Simulation summary

With DFT (r2SCAN), we obtain for an O atom (bonded to 1 Ga and 2 Zn; 3.36 Å from the defect) at an O vacancy (charge 0; the missing O was bonded to 2 Ga and 2 Zn; nearest metals Ga at 1.5 Å, Ga at 1.6 Å, Zn at 2.5 Å, Zn at 3.3 Å and Zn at 3.6 Å) in low-density a-InGaZnO4 (ρ = 5.24 g/cm³) (remark: such values missed their lab check; a learned potential made the glass; the sign means little, as η is near 1) a ¹⁷O NMR quadrupolar coupling parameter C_Q of -3.34 MHz and an EFG tensor asymmetry of 0.90. With LAK on r2SCAN geometries, we obtain for an O atom (bonded to 2 Ga and 1 Zn; 3.57 Å from the defect) at an O vacancy (charge 0; the missing O was bonded to 1 In and 2 Ga; nearest metals Ga at 1.5 Å, Ga at 1.6 Å, In at 2.3 Å, Zn at 3.1 Å and Ga at 3.4 Å) in amorphous phase of In-Ga-Zn-O with 1:1:2 cation stoichiometry (remark: such values missed their lab check; a learned potential made the glass) a ¹⁷O NMR quadrupolar coupling parameter C_Q of 4.35 MHz. Calculations on an O atom (bonded to 4 In; 2.68 Å from the defect) at an O vacancy holding two H (charge 0; as two H on metals; the missing O was bonded to 4 In; nearest metals In at 2.0 Å, In at 2.2 Å, In at 2.3 Å, In at 2.6 Å and In at 3.7 Å) in non-crystalline In2O3 with LAK on r2SCAN geometries (remark: such values missed their lab check; a learned potential made the glass) yield a ¹⁷O NMR quadrupolar coupling parameter C_Q of 2.97 MHz. With LAK on r2SCAN geometries, we obtain for an O atom (bonded to 4 In; 3.70 Å from the defect) at an O vacancy (charge +2; the missing O was bonded to 4 In; nearest metals In at 2.2 Å, In at 2.5 Å, In at 2.6 Å, In at 2.6 Å and In at 3.7 Å) in amorphous phase of In-Ga-Zn-O with 10:1:1 cation stoichiometry (remark: such values missed their lab check; a learned potential made the glass) a ¹⁷O NMR quadrupolar coupling parameter C_Q of 1.57 MHz. With LAK on r2SCAN geometries, we obtain for an O atom (bonded to 4 Zn; to 1 Ga and 3 Zn without the defect; 2.65 Å from the defect) at an O vacancy (charge +2; the missing O was bonded to 1 Ga and 3 Zn; nearest metals Zn at 2.0 Å, Zn at 2.5 Å, Zn at 2.7 Å, Ga at 2.8 Å and Ga at 3.1 Å) in amorphous phase of In-Ga-Zn-O with 1:3:6 cation stoichiometry (remark: such values missed their lab check; a learned potential made the glass; includes a lasting rearrangement of the glass) a ¹⁷O NMR quadrupolar coupling parameter C_Q of -2.59 MHz. Calculations on an O atom (bonded to 1 In and 3 Zn at 1.92 to 2.19 Å) (the lower in coupling of 2 such) in amorphous In-Ga-Zn oxide (In:Ga:Zn = 1:1:4) (defect-free, quenched sample 3) with r2SCAN with semicore states (remark: such values missed their lab check; a learned potential made the glass) yield a ¹⁷O NMR quadrupolar coupling parameter C_Q of 3.09 MHz. Calculations on an O atom (bonded to 2 In and 1 Ga; 2.91 Å from the defect) at an O vacancy holding one H (charge -1; as H on metal; the missing O was bonded to 2 In and 2 Ga; nearest metals In at 1.5 Å, Zn at 1.7 Å, In at 2.3 Å, Ga at 2.8 Å and Ga at 3.7 Å) in amorphous phase of In-Ga-Zn-O with 4:2:3 cation stoichiometry with DFT (r2SCAN) (remark: such values missed their lab check; a learned potential made the glass; metals trap two of the electrons, and in HSE06 such forms are almost never as stable as charge +1) yield a ¹⁷O NMR quadrupolar coupling parameter C_Q of 4.76 MHz and an EFG tensor asymmetry of 0.32. Calculations on an O atom (bonded to 2 Ga and 1 Zn at 1.82 to 2.00 Å) in amorphous gallium zinc oxide with an atomic Ga:Zn ratio of 2:1 (defect-free, quenched sample 1) with DFT (r2SCAN) (remark: such values missed their lab check; a learned potential made the glass) yield a ¹⁷O NMR quadrupolar coupling parameter C_Q of 4.90 MHz and an EFG tensor asymmetry of 0.72. With HSE06 on r2SCAN geometries, we obtain for an O atom (bonded to 4 Zn; 3.03 Å from the defect) at interstitial H (charge -1; as a hydroxyl; nearest metals Zn at 2.2 Å, Zn at 2.4 Å, Zn at 2.4 Å, In at 2.6 Å and Zn at 2.7 Å) in amorphous In-Zn oxide (In:Zn = 1:3) (remark: such values missed their lab check; a learned potential made the glass; it may ionize in a larger cell; metals trap two of the electrons, and in HSE06 such forms are almost never as stable as charge +1; includes a lasting rearrangement of the glass) a ¹⁷O NMR quadrupolar coupling parameter C_Q of -3.12 MHz. Calculations on an O atom (neighbours In at 2.05 Å (which has 6 O), In at 2.14 Å (5 O), In at 2.17 Å (4 O); 2.58 Å from the defect) at an O vacancy holding two H (charge 0; as two H on metals; the missing O was bonded to 2 In and 2 Zn; nearest metals In at 2.2 Å, In at 2.2 Å, Zn at 2.6 Å, Zn at 3.1 Å and In at 3.7 Å) in amorphous phase of In-Ga-Zn-O with 2:1:2 cation stoichiometry with LAK on r2SCAN geometries (remark: such values missed their lab check; a learned potential made the glass; the sign means little, as η is near 1) yield a ¹⁷O NMR quadrupolar coupling parameter C_Q of 3.33 MHz and an EFG tensor asymmetry of 0.92. Calculations on an O atom (bonded to 3 Ga; 3.34 Å from the defect) at an O vacancy (charge 0; the missing O was bonded to 3 Ga; nearest metals Ga at 1.3 Å, Ga at 1.7 Å, Ga at 2.4 Å, Ga at 3.3 Å and Ga at 3.7 Å) in amorphous Ga2O3 with DFT (r2SCAN) (remark: such values missed their lab check; a learned potential made the glass) yield a ¹⁷O NMR quadrupolar coupling parameter C_Q of 5.63 MHz and an EFG tensor asymmetry of 0.80. Calculations on an O atom (bonded to 3 In and 1 Ga; 2.68 Å from the defect) at interstitial H (charge -1; as H on metal; nearest metals Ga at 1.8 Å, In at 2.0 Å, In at 2.7 Å, In at 3.0 Å and Ga at 3.0 Å) in amorphous phase of In-Ga-Zn-O with 2:2:1 cation stoichiometry with HSE06 on r2SCAN geometries (remark: such values missed their lab check; a learned potential made the glass; usually not the lowest form at this charge) yield a ¹⁷O NMR quadrupolar coupling parameter C_Q of 3.58 MHz. With HSE06 on r2SCAN geometries, we obtain for an O atom (bonded to 1 In and 2 Zn; to 2 In and 2 Zn without the defect; 2.56 Å from the defect) at an O vacancy holding two H (charge 0; as two H on metals; the missing O was bonded to 4 In; nearest metals In at 2.3 Å, In at 2.6 Å, In at 2.6 Å, In at 2.8 Å and Zn at 3.0 Å) in amorphous In-Zn oxide (In:Zn = 1:2) (remark: such values missed their lab check; a learned potential made the glass) a ¹⁷O NMR quadrupolar coupling parameter C_Q of 4.66 MHz. With LAK on r2SCAN geometries, we obtain for an O atom (of a hydroxyl; neighbours Zn at 2.00 Å (which has 4 O), In at 2.10 Å (5 O), Zn at 2.47 Å (4 O); H at 0.978 Å; 0.98 Å from the defect) at interstitial H (charge -1; as a hydroxyl; nearest metals In at 2.4 Å, In at 2.5 Å, Ga at 2.6 Å, Zn at 2.7 Å and Zn at 2.8 Å) in amorphous In-Ga-Zn oxide (In:Ga:Zn = 3:1:2) (remark: such values missed their lab check; a learned potential made the glass; metals trap two of the electrons, and in HSE06 such forms are almost never as stable as charge +1) a ¹⁷O NMR quadrupolar coupling parameter C_Q of -5.56 MHz and an EFG tensor asymmetry of 0.75.